Computed values

With r2SCAN, we obtain for Nb3CN2 (space group P-6m2, no. 187) (-4.5% isotropic strain within the (0001) plane) a DOS within ~0.2 eV of EF of 0.353 states/eV per atom.
Experimentally, AlAs (F-43m) has a band gap of 2.16 eV (approximate). Calculations on zinc-blende AlAs (space group F-43m) with PBE+D3(BJ) yield a calculated VBM–CBM gap of 1.5 eV.
Calculations on HfCrNbN3 (space group Imm2, no. 44) (under 16 GPa pressure) with PBEsol yield a DOS within ~0.2 eV of EF of 0.418 states/eV per atom, a spin polarisation of the electronic states near the Fermi level of 0.92 % and a highest spin magnetic moment among all atomic sites of 1.966 Bohr magnetons.
With r2SCAN, we obtain for YbSi (space group Cmcm, no. 63) (+3% isotropic strain within the (100) plane) (remark: 4f levels left out) a calculated VBM–CBM gap of 0.0 eV.